DFT results

1. monoclinic HfO2 in P21/c, C on O's site next to interstitial H, on the O site with 4 Hf neighbours at a mean 2.20 Å, net spin 1 μB at charge -2 and 0 μB at charge -3: DFT-r2SCAN (remark: one charge is never the lowest (negative U); the pair isn't bound at some charges; such barriers missed their lab check, and real ones can be far lower) classical e⁻ capture barrier (CCD curve crossing, q_initial = -2) 0.41 eV, Marcus barrier for electron capture in charge state -2 0.42 eV
2. m-ZrO₂, lithium substituting for zirconium, μ_tot(q = -2) = 1 μB, μ_tot(q = -3) = 0 μB: DD-r2SCAN (remark: one charge is never the lowest (negative U); such barriers missed their lab check, and real ones can be far lower) classical e⁻ capture barrier (CCD curve crossing, q_initial = -2) 1.35 eV
3. beta-Si₃N₄ in No. 176, sulfur substituting for nitrogen, on N bonded to 3 Si at 1.73 Å on average, magnetization 1 μB per cell at charge 0 and 0 μB per cell at charge -1: HISS (remark: one charge is never the lowest (negative U); from an extrapolated curve; such barriers missed their lab check, and real ones can be far lower) ΔEb for hole capture, q = -1 (classical, from potential energy curves along the configuration coordinate) 2.44 eV
4. low quartz (SiO₂), iridium interstitial, μ_tot(q = 0) = 1 μB, μ_tot(q = -1) = 0 μB: DFT-r2SCAN (remark: such barriers missed their lab check, and real ones can be far lower) classical e⁻ capture barrier (CCD curve crossing, q_initial = 0) 0.39 eV, Marcus barrier for electron capture in charge state 0 0.24 eV, non-radiative hole-capture barrier by Marcus theory, starting from charge state -1 1.71 eV